Computed values

We ran DFT-PBE on CuTlO2 (space group R-3m) and found that its ⟨v_F⟩ is 1.799 10⁵ m/s.
When ZnSn2GeO4 (space group Cm) (-2.4% biaxial strain in the (100) plane) is calculated with DFT-PBE, the a-axis length is 5.508 Å, the cell parameter along the b axis is 5.328 Å, the lattice constant c is 9.201 Å, the crystal density is 5.580 g cm⁻³, the avg. NN distance r_NN is 2.047 Å and the shortest Zn–X distance (X in the first shell) is 2.053 Å.
When Pb3ZnS4 (space group R-3m) (on the lattice of Pb3ZnSe4) is calculated with DFT-PBEsol, the avg. NN distance r_NN is 2.913 Å and the S-site bond length averaged over the 6 nearest neighbours is 2.955 Å.
We ran DFT-PBE on LaNi2SnSi (space group I4mm, No. 107) and found that its a-axis length is 4.280 Å, its lattice constant c is 10.22 Å, its crystal density is 7.148 g cm⁻³ and its avg. NN distance r_NN is 2.538 Å.